With PET-OMat-S (machine-learned potential), we obtain for γ-Nb4N3 (I4/mmm) (-1.2% biaxial strain in the (001) plane) an energy relative to the unstrained cell of 7.254 meV/atom and a mean in-plane stress, positive in tension of -8.168 GPa.
With GGA-PBE, we obtain for SnGeSi10 (Cm) (-3% biaxial strain in the (100) plane) an energy relative to the unstrained cell of 25.02 meV/atom and a mean in-plane stress, positive in tension of -6.336 GPa.
With PBE+D4, we obtain for epsilon-indium monoselenide ((0001)-plane biaxial strain: +3%) an energy relative to the unstrained cell of 10.88 meV/atom and a mean in-plane stress, positive in tension of 1.894 GPa.
Calculations on Pt3PdGe2Si2 (Pm) (+1.5% biaxial strain in the (010) plane, other dimensions held) with PET-MAD-S 1.6 (machine-learned potential) yield an energy relative to the unstrained cell of 6.935 meV/atom and a mean in-plane stress, positive in tension of 4.545 GPa.
With PET-OMat-S (machine-learned potential), we obtain for W7Nb (P-4m2) (+0.8% uniaxial strain along [100]) an energy relative to the unstrained cell of 1.537 meV/atom and a uniaxial stress, positive in tension of 3.536 GPa.
Calculations on ordered Mg0.25Cd0.5Zn0.25O (Pm, no. 6) (+5.4% [100]/[010] shear strain) with r²SCAN yield an energy relative to the unstrained cell of 3.573 meV/atom and a shear stress of 1.513 GPa.
With r²SCAN, we obtain for A15 V3As (Pm-3n, no. 223) ((110)-plane biaxial strain: +1%) an energy relative to the unstrained cell of 3.264 meV/atom and a mean in-plane stress, positive in tension of 3.956 GPa.
Calculations on A15 Mo3Pt (Pm-3n, no. 223) (under uniaxial strain of -0.8% in the [111] direction) with EAM (force field) yield an energy relative to the unstrained cell of 0.769 meV/atom and a uniaxial stress, positive in tension of -1.911 GPa.
Calculations on gallium phosphide (GaP) (R-3m, no. 166) ((10-10)-plane biaxial strain: -1.6%) with CHGNet 0.3.0 (machine-learned potential) yield an energy relative to the unstrained cell of 2.540 meV/atom and a mean in-plane stress, positive in tension of -1.310 GPa.
Calculations on WMo2 (Fmmm, no. 69) ((100)-plane biaxial strain: +1%) with CHGNet 0.3.0 (machine-learned potential) yield an energy relative to the unstrained cell of 3.000 meV/atom and a mean in-plane stress, positive in tension of 2.848 GPa.
With MACE-MPA-0 (machine-learned potential), we obtain for ordered In0.5GaAl0.5O3 (R3, no. 146) (+3% strain along [1-100], no Poisson relaxation) an energy relative to the unstrained cell of 9.092 meV/atom and a uniaxial stress, positive in tension of 9.019 GPa.
Calculations on mercurous chloride (HgCl) (I4/mmm, no. 139) ((100)-plane biaxial strain: +2%) with SevenNet-0+D3(BJ) (machine-learned potential) yield an energy relative to the unstrained cell of 1.668 meV/atom and a mean in-plane stress, positive in tension of 0.519 GPa.
Calculations on Ca5Ga2As6 (Pbam, no. 55) ((100)-plane biaxial strain: +1.2%) with PET-OMAD-S (machine-learned potential) yield an energy relative to the unstrained cell of 2.400 meV/atom and a mean in-plane stress, positive in tension of 1.372 GPa.
With MACE-MPA-0 (machine-learned potential), we obtain for Zr2Nb2MoC5 (R-3m, no. 166) ((11-20)-plane biaxial strain: +1.5%) an energy relative to the unstrained cell of 8.778 meV/atom and a mean in-plane stress, positive in tension of 7.730 GPa.
Calculations on ordered In0.4Ga0.6N (R3m, no. 160) ((0001)-plane biaxial strain: -1%) with SevenNet-l3i5+D3(BJ) (machine-learned potential) yield an energy relative to the unstrained cell of 2.691 meV/atom and a mean in-plane stress, positive in tension of -3.322 GPa.
With GGA-PBEsol, we obtain for Co3Ni3Cu2 (Pmm2) (+2% biaxial strain in the (100) plane, other dimensions held) (remark: doubtful) an energy relative to the unstrained cell of 12.26 meV/atom.
Calculations on ordered CdS0.25Se0.25Te0.5 (P3m1, no. 156) (+2% strain along [0001], no Poisson relaxation) with GGA-PBEsol yield an energy relative to the unstrained cell of 2.401 meV/atom and a uniaxial stress, positive in tension of 1.457 GPa.
Calculations on a sheet of MoSeTe (+2.4% uniaxial strain in its plane, at right angles to a shortest lattice vector) with Stillinger-Weber (force field) yield an energy relative to the unstrained cell of 5.433 meV/atom and a uniaxial stress, positive in tension of 2.108 N/m.
With GGA-PBE, we obtain for potassium tetrabromoplatinate(II) (K2PtBr4) (P4/mmm, no. 123) ((001)-plane biaxial strain: +0.8%) an energy relative to the unstrained cell of 0.286 meV/atom and a mean in-plane stress, positive in tension of 0.192 GPa.
With GGA-PBEsol, we obtain for TiNbSi4 (F222, no. 22) (+1.5% strain along [001], no Poisson relaxation) (remark: doubtful) an energy relative to the unstrained cell of 4.230 meV/atom.
Calculations on AgInAsI (R3m) (-4.5% biaxial strain in the (11-20) plane) with LDA yield an energy relative to the unstrained cell of 28.73 meV/atom and a mean in-plane stress, positive in tension of -3.350 GPa.
Calculations on Be3ZnO3Se (Pm, no. 6) (under uniaxial strain of -0.75% in the [100] direction) with SevenNet-0+D3(BJ) (machine-learned potential) yield an energy relative to the unstrained cell of 0.183 meV/atom and a uniaxial stress, positive in tension of -0.714 GPa.
With PET-OMat-S (machine-learned potential), we obtain for Nb8C5N (Cmmm) (-1% biaxial strain in the (010) plane) an energy relative to the unstrained cell of 4.447 meV/atom and a mean in-plane stress, positive in tension of -5.804 GPa.
With MACE-MPA-0 (machine-learned potential), we obtain for HfGe2Si3N8 (C2, no. 5) (under biaxial strain of -3% in the (001) plane, other dimensions fixed) an energy relative to the unstrained cell of 26.56 meV/atom and a mean in-plane stress, positive in tension of -13.66 GPa.